First-principles data

## monolayer α-In2Se3 (tetrahedral side down) sliding over monolayer α-In2Se3 (tetrahedral side up) from the AcBbA BcCaB to the AcBbA CaAbC configuration, under a normal load of 8 GPa, stacking sequence read from the bottom, uppercase = anion
rev-vdW-DF2 results
remark: not checked against measurements; a layer's own planes slip at some shifts, so it may keep its form only by symmetry; the stacking is a saddle in r2SCAN+rVV10 once the layers' own planes may shear
lattice parameter fixed to that of the isolated monolayer: 4.057 Å
change in electrostatic potential difference across the slab (vacuum above minus vacuum below): 19.2 mV
switchable 2D polarization (half the absolute change in out-of-plane dipole moment per unit area): 0.085 pC/m

## SiC(ads) → C(ads) + Si(ads) on Rh(111)
harmonic transition-state theory on optB88-vdW//rev-vdW-DF2 results
remark: the same calculation in rev-vdW-DF2 missed its lab check on barriers
decadic logarithm of the forward rate coefficient in s⁻¹ at 200 °C: 10.5
decadic logarithm of the forward rate coefficient in s⁻¹ at 300 °C: 10.8
decadic logarithm of the forward rate coefficient in s⁻¹ at 400 °C: 11.1
log₁₀(k_−1/s⁻¹), reverse step, per site with θ = 1 for each reacting adsorbate, T = 300 °C: 7.2